First-principles data

Task: estimate the r2SCAN ΔSCF result for a Ga atom (neighbours O at 1.82, 1.86 and 1.94 Å; H at 1.62 Å; nearest metal Ga at 2.94 Å; 1.62 Å from the defect) at interstitial H (charge -1; as H on metal; nearest metals Ga at 1.6 Å, Zn at 1.8 Å, Ga at 3.0 Å, Zn at 3.2 Å and Ga at 3.3 Å) in reduced-density amorphous InGaZnO₄ (ρ = 5.24 g cm⁻³) (remark: not checked against measurements; a learned potential made the glass; usually not the lowest form at this charge; without the cell's charged background, about 0.2 eV higher per unit of positive charge).
Answer: gallium 2p core-level binding energy minus its mean value in the film without defects -0.01 eV